DFT results

rhombohedral Li<sub>4</sub>NCl (No. 166) / r2SCAN meta-GGA (remark: with a line 97% as strong at 271 cm⁻¹) / Raman shift of the strongest line above 50 cm⁻¹: 575 cm⁻¹
tetragonal Al<sub>2</sub>GeSe (No. 122) / r2SCAN meta-GGA / Raman shift of the strongest line above 50 cm⁻¹: 310 cm⁻¹ / differential Raman cross-section per unit volume of the most intense peak above 50 cm⁻¹: 4538.8 10⁻⁹ per cm and steradian / Raman efficiency summed over all non-longitudinal modes above 50 cm⁻¹: 6688.1 10⁻⁹ per cm and steradian / integrated intensity of the strongest Raman mode normalized to the total spectral area: 68 % / highest zone-centre vibrational wavenumber excluding the longitudinal-optical (LO) shift: 395 cm⁻¹